{"compound": "S interface diffusion at the Mo(110) ∥ TiN(111) CSL interface (Ti termination)", "system": "14:13 lattice match, 0.8° rotation, strains of 0.2% and -2.7% in TiN", "method": "RPBE", "remark": "the same calculation in r2SCAN missed its lab check; an idealized interface", "barrier to sulfur migration by an interstitial or interstitialcy mechanism along [-111] [eV]": 2.32, "barrier to sulfur migration by an interstitial or interstitialcy mechanism along [1-12] [eV]": 2.32}